Computed values

An O atom (bonded to 2 In and 1 Zn at 1.86 to 2.06 Å) in low-density amorphous structure of InGaZnO4 at 5.53 grams per cubic centimetre (defect-free, quenched sample 8) was studied in HSE06 on r²SCAN geometries (remark: such values missed their lab check; a learned potential made the glass), where its ¹⁷O C_Q equals 5.57 MHz.